Computed values

We ran PBEsol+DMFT on hexagonal AlAuV4C2 (P-6m2) and found that its maximum dynamically screened moment of a d shell in the paramagnetic state is 0.138 μ_B and its max. instantaneous d moment is 1.804 μ_B.
We ran PBEsol+DMFT on a neutral Sr monovacancy (next to 6 As, 3 Cu and 3 Fe) in trigonal Fe2Cu2Sr3As4 (P-3m1) (33-atom supercell) and found that its maximum dynamically screened moment of a d shell in the paramagnetic state is 2.584 μ_B and its max. instantaneous d moment is 2.803 μ_B.
We ran PBEsol+DMFT on monoclinic Pt4VS3Se7 (Cm) and found that its maximum dynamically screened moment of a d shell in the paramagnetic state is 1.670 μ_B and its max. instantaneous d moment is 2.263 μ_B.
When Al at the Ni position in cubic Ni2Nb (Fd-3m) (site fraction 1/16) is calculated with PBEsol+DMFT, the maximum dynamically screened moment of a d shell in the paramagnetic state is 0.314 μ_B and the max. instantaneous d moment is 1.782 μ_B.
We ran PBEsol+DMFT on Si at the Zn position in monoclinic MoZnO4 (site fraction 1/4) and found that its maximum dynamically screened moment of a d shell in the paramagnetic state is 0.908 μ_B and its max. instantaneous d moment is 1.657 μ_B.
We ran PBEsol+DMFT on LuNi4Cd (F-43m) and found that its maximum dynamically screened moment of a d shell in the paramagnetic state is 0.119 μ_B, its max. instantaneous d moment is 0.999 μ_B and its effective mass enhancement is 1.603.
When a neutral Cl interstitial in KNiRhCl6 (P312) (27-atom cell) is calculated with PBEsol+DMFT, the maximum dynamically screened moment of a d shell in the paramagnetic state is 1.866 μ_B and the max. instantaneous d moment is 1.902 μ_B.
We ran PBEsol+DMFT on MoOICl3 (P1) and found that its maximum dynamically screened moment of a d shell in the paramagnetic state is 0.000 μ_B and its max. instantaneous d moment is 1.681 μ_B.